{"compound": "gaseous Se(OH)(OMe)", "system": "name: hydroxo(methoxo)selenium", "method": "G0W0@ωB97X-D3(BJ)//ωB97X-D3(BJ)", "remark": "not checked against measurements", "negative of the energy of occupied level 9 relative to vacuum, counted from the highest, degenerate levels grouped [eV]": 21.4, "negative of the energy of occupied level 10 relative to vacuum, counted from the highest, degenerate levels grouped [eV]": 23.3, "negative of the energy of occupied level 11 relative to vacuum, counted from the highest, degenerate levels grouped [eV]": 31.2, "negative of the energy of occupied level 12 relative to vacuum, counted from the highest, degenerate levels grouped [eV]": 32.1}